Computed values

Q: What does GGA-PBEsol give for PuPd2Si2 (I4/mmm) (+2.4% biaxial strain in the (110) plane)?
A: The ε_⊥ (normal to the (110) plane) is -2.782 %.

Q: What does r²SCAN give for Rb2MoOCl5 (I4mm) (-1% biaxial strain in the (110) plane)?
A: The ε_⊥ (normal to the (110) plane) is 0.933 %.

Q: What does r²SCAN give for Cd₂Au₂ScY (P4/mmm) (-3% (110) biaxial strain)?
A: The ε_⊥ (normal to the (110) plane) is 2.276 %.

Q: What does GGA-PBEsol give for CuAuPt₄Co₂ (P4mm) (+3% (110) biaxial strain)?
A: The ε_⊥ (normal to the (110) plane) is -3.674 %.

Task: estimate the HSE result for Pb2Mg2SSe3 (P4mm) (-1.5% biaxial strain in the (110) plane).
Answer: ε_⊥ (normal to the (110) plane) 0.477 %

Task: estimate the r²SCAN result for stannite-type CZSiS (-0.8% (110) biaxial strain).
Answer: ε_⊥ (normal to the (110) plane) 0.647 %

Q: What does r²SCAN give for CoCeGeH (P4/nmm) (-0.8% (110) biaxial strain)?
A: The ε_⊥ (normal to the (110) plane) is 0.448 %.

Task: estimate the r²SCAN result for tetragonal pentatungsten trisilicide (-0.8% (110) biaxial strain).
Answer: ε_⊥ (normal to the (110) plane) 0.575 %

Task: estimate the r²SCAN result for paramelaconite (Cu₄O₃) (-2.4% (110) biaxial strain).
Answer: ε_⊥ (normal to the (110) plane) 4.311 %

Task: estimate the HSE result for ZnBa₂F₆ (I4/mmm) (-1% (110) biaxial strain).
Answer: ε_⊥ (normal to the (110) plane) 1.032 %

Task: estimate the GGA-PBEsol result for Rh₂NpGe₂ (I4/mmm) (+1.5% (110) biaxial strain).
Answer: ε_⊥ (normal to the (110) plane) -0.812 %

Task: estimate the r²SCAN result for GaFeY (P4/nmm) (-1% (110) biaxial strain).
Answer: ε_⊥ (normal to the (110) plane) 0.452 %